Relaxed structures from a DFT study of interstitial Cu at the perfect screw dislocation in GaAs (F-43m)

They can include metastable forms and reference structures, such as a clean host or a free molecule. Learned potentials proposed many of the starting structures, and made any amorphous part.

The defect in the dipole's cell (As288CuGa288, charge +1), relaxed in r2SCAN:
577
Lattice="21.2493 -19.6576 2.0034 20.655 19.6576 -2.0062 0 0 16.0337" pbc="T T T"
Ga 30.108 10.231 -0.981
As 27.779 9.459 -0.763
Ga 13.838 6.891 -0.677
As 13.841 9.347 -0.748
As 25.462 6.185 -0.57
Ga 16.154 10.18 -0.596
Ga 23.121 10.263 -0.571
As 16.152 12.637 -0.559
Ga 25.43 13.558 -0.597
As 18.508 6.126 -0.505
Ga 20.816 6.968 -0.49
As 20.808 9.423 -0.531
As 23.114 12.719 -0.508
Ga 18.462 13.477 -0.472
Ga 18.537 3.674 -0.361
As 18.439 15.931 -0.323
Ga 20.74 16.786 -0.295
Ga 33.869 0.368 -0.031
Ga 40.731 0.404 0.024
As 20.662 19.235 -0.031
Ga 5.792 0.481 0.112
As 25.687 -3.671 0.399
Ga 14.122 -2.956 0.381
As 5.69 2.921 0.385
Ga 36 3.629 0.429
Ga 27.997 -2.841 0.495
Ga 29.972 0.383 0.645
As 33.685 2.774 0.599
Ga 8.006 3.693 0.622
As 11.853 -3.884 0.691
As 8.01 6.159 0.736
As 30.404 -6.949 0.848
Ga 11.812 -6.299 0.769
Ga 31.294 6.932 0.877
As 10.336 9.397 0.988
As 31.29 9.393 0.967
As 9.461 -6.973 1.114
Ga 10.33 6.935 1.066
Ga 32.718 -6.171 1.215
Ga 28.933 3.721 1.239
As 28.959 6.168 1.156
Ga 12.668 10.161 1.216
As 32.707 -3.686 1.317
As 12.727 2.783 1.331
Ga 26.614 10.279 1.28
As 15.016 6.092 1.374
Ga 24.295 7.001 1.441
As 17.323 9.38 1.425
As 24.295 9.455 1.415
As 26.617 12.739 1.358
Ga 14.985 13.443 1.437
Ga 7.042 -2.769 1.526
Ga 15.029 3.633 1.521
As 21.986 6.158 1.522
Ga 17.329 6.924 1.475
Ga 19.635 10.219 1.474
As 19.624 12.674 1.527
Ga 21.934 13.516 1.521
As 4.74 -3.641 1.583
Ga 35.038 -2.936 1.598
As 26.638 2.872 1.562
As 10.713 -0.57 1.66
As 19.706 2.851 1.681
Ga 22.004 3.704 1.663
As 21.9 15.968 1.681
Ga 12.946 0.368 1.919
Ga 26.573 0.412 1.912
As 17.5 -0.454 2.025
As 34.946 -0.49 1.976
As 24.313 -0.412 1.996
Ga 2.286 0.439 2.003
Ga 19.79 0.405 1.971
Ga 37.258 0.381 2.031
As 6.96 -0.334 2.095
As 20.012 -16.804 2.29
Ga 22.316 -15.952 2.306
As 22.187 -3.699 2.294
Ga 17.567 -2.905 2.276
Ga 24.484 -2.85 2.336
As 22.287 -13.499 2.444
As 19.919 -6.99 2.444
Ga 22.228 -6.151 2.45
As 15.267 -3.755 2.403
As 37.181 2.821 2.384
Ga 4.538 3.729 2.407
Ga 17.635 -12.737 2.488
Ga 24.599 -12.664 2.519
As 17.622 -10.281 2.54
As 24.594 -10.205 2.55
Ga 19.935 -9.444 2.492
Ga 15.278 -6.209 2.537
As 15.318 -13.572 2.585
As 26.909 -6.909 2.614
As 29.261 -3.63 2.63
Ga 10.612 -2.916 2.611
Ga 26.907 -9.366 2.685
As 9.177 3.01 2.724
Ga 32.5 3.658 2.733
Ga 12.965 -9.484 2.751
As 12.967 -7.034 2.768
Ga 29.24 -6.106 2.795
As 32.482 6.115 2.825
Ga 30.114 10.24 3.023
Ga 9.077 0.605 3.069
As 11.524 6.105 3.138
As 33.925 -7.044 3.211
Ga 8.289 -6.102 3.182
Ga 29.957 0.657 3.166
As 30.137 3.057 3.245
Ga 11.525 3.637 3.232
Ga 27.788 6.977 3.225
As 27.79 9.439 3.239
Ga 13.842 6.911 3.338
As 13.834 9.372 3.271
As 8.315 -3.632 3.36
Ga 31.56 -2.925 3.373
As 25.467 6.183 3.432
Ga 16.153 10.186 3.415
Ga 23.118 10.255 3.436
Ga 25.426 13.549 3.401
As 18.501 6.114 3.503
Ga 20.811 6.96 3.517
As 20.806 9.415 3.476
As 16.147 12.643 3.454
As 23.112 12.709 3.497
Ga 18.458 13.482 3.54
As 36.227 -3.759 3.582
Ga 3.546 -2.834 3.647
As 16.216 2.811 3.586
Ga 18.525 3.659 3.65
Ga 25.477 3.733 3.558
Ga 38.528 -2.906 3.703
As 23.177 2.887 3.684
As 18.43 15.937 3.693
Ga 20.732 16.791 3.72
As 27.844 -0.35 3.93
As 38.477 -0.455 3.967
As 3.389 -0.395 3.99
As 20.944 -0.426 4.003
Ga 16.263 0.372 3.969
Ga 23.213 0.441 3.974
Ga 40.766 0.405 4.009
As 20.649 19.239 4
As 13.937 -0.484 4.07
Ga 5.656 0.438 4.075
Ga 33.914 0.385 4.087
As 23.484 -16.771 4.287
Ga 18.838 -15.993 4.327
As 18.732 -3.728 4.296
Ga 21.028 -2.875 4.268
Ga 18.759 -6.181 4.442
As 25.682 -3.646 4.403
Ga 14.077 -2.928 4.389
As 31.683 -0.574 4.363
As 5.712 2.905 4.395
As 18.807 -13.538 4.471
As 25.764 -13.476 4.53
Ga 21.119 -12.696 4.457
As 21.106 -10.24 4.498
Ga 23.421 -9.403 4.537
As 16.452 -7.021 4.527
As 23.408 -6.945 4.479
Ga 27.986 -2.791 4.476
Ga 36.003 3.643 4.451
Ga 14.155 -12.754 4.635
Ga 16.46 -9.473 4.561
Ga 25.721 -6.107 4.572
As 33.692 2.798 4.635
Ga 28.077 -12.659 4.702
As 14.147 -10.306 4.707
As 28.076 -10.206 4.71
As 11.744 -3.666 4.677
Ga 8 3.83 4.682
Ga 11.759 -6.151 4.768
As 7.989 6.252 4.76
Ga 30.402 -9.431 4.941
As 30.411 -6.974 4.86
Ga 31.288 6.951 4.894
As 10.339 9.408 4.998
As 31.29 9.407 4.975
As 9.451 -6.954 5.127
Ga 10.335 6.95 5.073
Ga 32.763 -6.306 5.203
As 28.956 6.198 5.22
As 32.807 -3.887 5.286
Ga 28.922 3.752 5.329
Ga 12.666 10.175 5.255
Ga 26.607 10.278 5.274
As 12.721 2.733 5.37
As 15.012 6.072 5.382
Ga 24.294 6.994 5.448
As 17.323 9.376 5.432
As 24.292 9.448 5.421
As 26.603 12.732 5.361
Ga 7.061 -2.811 5.499
Ga 15.028 3.607 5.539
As 21.984 6.158 5.528
Ga 17.326 6.916 5.485
Ga 19.636 10.217 5.482
As 19.63 12.674 5.532
Ga 14.983 13.442 5.457
Ga 21.942 13.52 5.526
As 4.747 -3.657 5.582
Ga 35.077 -2.957 5.601
As 26.628 2.931 5.585
Ga 9.041 0.553 5.674
As 19.707 2.852 5.686
Ga 22.007 3.706 5.667
As 21.912 15.975 5.684
Ga 26.677 0.494 5.889
As 17.496 -0.46 5.976
As 35.146 -0.506 5.956
As 6.833 -0.391 6.026
As 24.397 -0.385 6.001
Ga 19.774 0.404 5.954
Ga 37.39 0.381 6.028
Ga 12.852 0.328 6.134
Ga 2.287 0.439 6.052
As 20.015 -16.806 6.295
Ga 22.317 -15.959 6.31
As 22.2 -3.685 6.309
Ga 17.559 -2.908 6.272
Ga 24.499 -2.83 6.35
As 15.261 -3.76 6.385
As 37.204 2.815 6.385
Ga 4.536 3.728 6.39
As 22.29 -13.504 6.45
Ga 17.638 -12.729 6.5
Ga 24.601 -12.665 6.528
Ga 19.939 -9.437 6.504
As 19.925 -6.982 6.457
Ga 15.278 -6.212 6.533
Ga 22.236 -6.141 6.461
As 15.323 -13.561 6.605
As 17.626 -10.274 6.554
As 24.589 -10.211 6.557
As 26.896 -6.935 6.614
As 29.219 -3.666 6.602
Ga 12.964 -9.477 6.727
Ga 26.907 -9.393 6.686
As 12.96 -7.025 6.717
As 9.172 2.866 6.656
Ga 29.216 -6.127 6.79
Ga 10.611 -3.017 6.824
Ga 32.45 3.656 6.761
As 32.464 6.116 6.837
As 31.664 -0.608 6.92
Ga 30.108 10.241 7.035
As 10.698 -0.592 7.083
As 11.508 6.1 7.141
Ga 8.269 -6.111 7.2
Ga 31.555 -3.038 7.171
Ga 11.48 3.637 7.207
Ga 27.758 7.045 7.234
As 27.774 9.483 7.249
As 33.916 -7.029 7.27
As 30.119 2.916 7.287
Ga 13.839 6.888 7.343
As 13.842 9.343 7.276
As 8.273 -3.654 7.398
As 25.46 6.191 7.447
Ga 16.155 10.179 7.424
Ga 23.125 10.262 7.443
Ga 25.433 13.554 7.414
As 18.51 6.126 7.513
Ga 20.82 6.967 7.527
As 20.811 9.422 7.486
As 16.153 12.636 7.463
As 23.116 12.717 7.507
Ga 18.462 13.476 7.547
As 36.218 -3.762 7.613
Ga 3.562 -2.826 7.649
As 16.242 2.817 7.603
Ga 25.468 3.74 7.599
Ga 38.518 -2.908 7.725
As 23.17 2.892 7.695
Ga 18.539 3.674 7.658
As 18.438 15.93 7.699
Ga 20.739 16.785 7.725
Ga 33.818 0.332 7.878
As 38.463 -0.461 8.022
As 3.489 -0.383 8.008
As 20.927 -0.418 8.002
As 27.743 -0.402 7.973
Ga 16.428 0.382 7.976
Ga 23.216 0.444 7.962
Ga 40.744 0.404 8.044
As 20.66 19.234 7.994
As 14.188 -0.504 8.059
Ga 5.792 0.481 8.13
Ga 29.931 0.601 8.153
As 23.479 -16.768 8.299
Ga 18.849 -15.985 8.335
As 18.721 -3.719 8.302
Ga 21.021 -2.867 8.274
Ga 18.753 -6.174 8.45
As 25.686 -3.662 8.411
Ga 14.123 -2.953 8.399
As 5.691 2.921 8.403
Ga 35.99 3.615 8.44
As 18.814 -13.535 8.478
As 25.767 -13.474 8.541
Ga 21.124 -12.695 8.463
As 21.109 -10.241 8.506
Ga 23.422 -9.405 8.546
As 16.441 -7.012 8.537
As 23.407 -6.95 8.489
Ga 27.996 -2.827 8.493
Ga 14.139 -12.739 8.646
Ga 16.451 -9.468 8.571
Ga 25.72 -6.118 8.577
As 33.676 2.742 8.604
Ga 8.006 3.693 8.639
Ga 28.073 -12.636 8.746
As 14.128 -10.279 8.715
As 28.076 -10.186 8.736
As 11.855 -3.881 8.709
Ga 11.813 -6.295 8.786
As 8.011 6.16 8.753
As 30.402 -6.955 8.862
Ga 31.29 6.969 8.906
Ga 30.409 -9.42 8.952
As 10.336 9.398 9.005
As 31.295 9.422 8.988
As 9.461 -6.965 9.13
Ga 10.331 6.936 9.083
Ga 32.713 -6.165 9.216
As 28.939 6.279 9.206
Ga 12.665 10.173 9.232
As 32.705 -3.681 9.299
As 12.727 2.784 9.349
Ga 28.94 3.865 9.272
Ga 26.612 10.291 9.3
As 15.017 6.092 9.393
As 17.324 9.38 9.444
As 24.295 9.46 9.433
As 26.617 12.747 9.375
Ga 7.042 -2.769 9.542
Ga 15.03 3.634 9.539
As 21.988 6.16 9.54
Ga 17.331 6.924 9.493
Ga 24.295 7.007 9.46
Ga 19.637 10.219 9.491
As 19.626 12.674 9.545
Ga 14.978 13.453 9.453
Ga 21.936 13.515 9.537
As 4.742 -3.644 9.598
Ga 35.036 -2.927 9.607
As 26.664 2.921 9.587
As 10.713 -0.568 9.675
As 19.709 2.853 9.7
Ga 22.007 3.706 9.683
As 21.9 15.967 9.698
As 34.914 -0.483 9.929
Ga 12.946 0.369 9.936
Ga 26.611 0.46 9.941
As 17.503 -0.451 10.047
As 24.349 -0.392 10.015
Ga 2.285 0.438 10.024
Ga 19.794 0.407 9.998
Ga 37.238 0.377 10.023
As 6.96 -0.335 10.113
As 20.016 -16.805 10.307
Ga 22.318 -15.952 10.324
As 22.197 -3.689 10.311
Ga 17.571 -2.902 10.295
As 15.271 -3.75 10.421
Ga 24.497 -2.834 10.354
As 37.18 2.817 10.393
Ga 4.538 3.729 10.425
As 22.288 -13.499 10.461
Ga 17.633 -12.739 10.504
Ga 24.599 -12.664 10.536
Ga 19.937 -9.442 10.509
As 19.924 -6.986 10.461
Ga 22.233 -6.143 10.467
As 15.315 -13.579 10.599
As 17.623 -10.282 10.557
As 24.592 -10.206 10.567
As 26.903 -6.912 10.628
Ga 15.282 -6.202 10.555
As 29.235 -3.645 10.627
Ga 10.613 -2.913 10.628
Ga 26.904 -9.368 10.701
As 9.177 3.011 10.741
Ga 32.493 3.659 10.729
Ga 12.971 -9.47 10.77
As 12.972 -7.023 10.786
Ga 29.231 -6.117 10.807
Ga 30.031 0.659 10.75
As 32.484 6.118 10.834
Ga 30.115 10.252 11.047
Ga 9.078 0.606 11.085
As 33.917 -7.03 11.222
Ga 8.291 -6.098 11.2
As 30.136 3.048 11.215
Ga 11.525 3.64 11.249
As 11.524 6.107 11.156
Ga 31.523 -2.933 11.32
Ga 27.774 7.026 11.267
As 13.832 9.38 11.286
As 27.783 9.476 11.274
As 8.316 -3.629 11.377
Ga 13.841 6.917 11.355
Ga 16.152 10.192 11.43
Ga 25.427 13.55 11.422
As 18.502 6.115 11.521
As 25.465 6.197 11.456
Ga 20.811 6.961 11.534
As 20.806 9.416 11.494
Ga 23.119 10.257 11.455
As 16.143 12.649 11.469
As 23.113 12.71 11.515
As 36.213 -3.747 11.601
As 16.216 2.811 11.603
Ga 25.48 3.746 11.573
Ga 18.455 13.486 11.556
Ga 38.518 -2.903 11.72
Ga 3.547 -2.836 11.663
As 23.184 2.892 11.705
Ga 18.525 3.66 11.667
As 18.424 15.941 11.708
Ga 20.728 16.792 11.736
As 27.968 -0.307 11.919
As 38.445 -0.452 11.98
As 3.389 -0.397 12.008
As 20.967 -0.42 12.024
Ga 16.262 0.373 11.987
Ga 23.244 0.445 12
Ga 40.743 0.404 12.026
As 20.638 19.24 12.014
As 13.936 -0.482 12.087
As 31.659 -0.547 12.063
Ga 5.656 0.438 12.093
Ga 33.902 0.381 12.065
As 23.484 -16.771 12.305
Ga 18.837 -15.994 12.34
As 18.739 -3.724 12.313
Ga 21.038 -2.87 12.286
As 25.698 -3.631 12.418
Ga 14.079 -2.926 12.406
As 5.712 2.906 12.412
As 18.807 -13.539 12.487
As 25.764 -13.475 12.546
Ga 21.119 -12.695 12.473
As 21.108 -10.238 12.515
As 16.456 -7.018 12.544
As 23.414 -6.938 12.496
Ga 18.764 -6.178 12.459
Ga 28 -2.758 12.477
Ga 36.007 3.642 12.459
Ga 14.156 -12.752 12.648
Ga 16.463 -9.471 12.578
Ga 23.423 -9.398 12.554
Ga 25.729 -6.096 12.588
As 33.7 2.794 12.623
Ga 28.078 -12.657 12.719
As 14.151 -10.304 12.722
As 28.078 -10.203 12.726
As 11.745 -3.661 12.694
Ga 8 3.832 12.699
Ga 11.761 -6.145 12.787
As 7.99 6.254 12.777
As 30.411 -6.967 12.873
Ga 31.295 6.946 12.907
Ga 30.403 -9.425 12.957
As 10.338 9.414 13.014
As 31.293 9.403 12.992
As 9.453 -6.944 13.148
Ga 10.335 6.954 13.089
Ga 32.757 -6.272 13.212
As 28.965 6.191 13.227
As 32.783 -3.842 13.275
Ga 28.942 3.74 13.305
Ga 12.663 10.189 13.267
Ga 26.603 10.287 13.309
As 12.721 2.734 13.387
As 15.012 6.074 13.396
As 17.322 9.377 13.447
As 24.29 9.452 13.443
As 26.601 12.738 13.388
Ga 7.062 -2.811 13.517
As 21.982 6.16 13.547
Ga 17.325 6.918 13.5
Ga 24.29 6.998 13.469
Ga 19.635 10.219 13.498
As 19.629 12.676 13.547
Ga 14.979 13.45 13.471
Ga 21.941 13.52 13.543
As 4.747 -3.656 13.601
Ga 35.06 -2.936 13.619
As 26.643 2.938 13.597
Ga 15.027 3.609 13.554
Ga 9.042 0.554 13.691
As 19.707 2.852 13.702
Ga 22.006 3.708 13.683
As 21.912 15.976 13.699
Cu 30.572 0.647 13.791
Ga 26.759 0.503 13.892
As 17.498 -0.46 13.99
As 35.084 -0.485 13.987
As 6.834 -0.391 14.043
As 24.457 -0.376 14.019
Ga 19.777 0.404 13.967
Ga 37.349 0.376 14.044
Ga 2.28 0.438 14.067
Ga 12.85 0.328 14.151
As 20.009 -16.807 14.311
Ga 22.313 -15.96 14.327
As 22.212 -3.679 14.326
Ga 17.56 -2.907 14.288
As 15.262 -3.76 14.401
Ga 24.514 -2.823 14.368
As 37.196 2.815 14.402
Ga 4.534 3.728 14.406
As 22.289 -13.505 14.467
Ga 17.639 -12.729 14.516
Ga 24.601 -12.665 14.544
Ga 19.941 -9.435 14.521
As 19.93 -6.979 14.474
Ga 15.279 -6.213 14.549
Ga 22.241 -6.137 14.478
As 15.324 -13.563 14.617
As 17.627 -10.274 14.57
As 24.59 -10.21 14.573
As 26.899 -6.932 14.631
As 29.214 -3.657 14.621
Ga 12.966 -9.478 14.743
Ga 26.908 -9.391 14.702
As 12.961 -7.026 14.733
As 9.172 2.867 14.673
Ga 32.46 3.612 14.743
Ga 29.219 -6.121 14.805
Ga 10.61 -3.016 14.841
As 32.466 6.083 14.844
As 10.697 -0.592 15.101
Ga 8.269 -6.109 15.222
Ga 31.551 -3.069 15.198
As 30.171 2.7 15.178
Ga 11.48 3.638 15.223
As 11.508 6.101 15.157
Ga 27.77 7.014 15.248
As 33.909 -7.01 15.281
As 8.273 -3.653 15.417
As 31.713 -0.652 15.381
As 36.21 -3.752 15.626
As 16.24 2.817 15.618
Ga 25.467 3.733 15.606
Ga 38.513 -2.903 15.741
Ga 3.561 -2.826 15.666
As 23.168 2.888 15.708
As 38.446 -0.455 16.037
As 3.488 -0.382 16.021
As 20.931 -0.42 16.01
As 27.78 -0.419 16.017
Ga 16.426 0.381 15.989
Ga 23.224 0.439 15.963
As 14.186 -0.506 16.074
As 23.477 -16.769 16.316
As 18.721 -3.721 16.317
Ga 21.021 -2.869 16.288
Ga 18.843 -15.988 16.352
As 18.812 -13.536 16.494
Ga 21.122 -12.697 16.479
As 21.109 -10.243 16.523
As 23.407 -6.953 16.506
Ga 18.751 -6.177 16.466
As 25.766 -13.474 16.558
Ga 16.448 -9.473 16.587
Ga 23.421 -9.407 16.563
As 16.439 -7.016 16.553
Ga 25.72 -6.124 16.597
Ga 14.136 -12.752 16.659
As 14.125 -10.289 16.73
Ga 28.073 -12.635 16.763
As 28.077 -10.185 16.753
Ga 30.409 -9.416 16.97
